Simulation summary

rev-vdW-DF2 predicts that trigonal SnZnSSe [P3m1] (remark: doubtful) has a mean electron effective mass of 0.14 m_e. HSE predicts that tetragonal Li$_2$RaSiSe$_4$ [I-42m] has a mean electron effective mass of 0.40 m_e.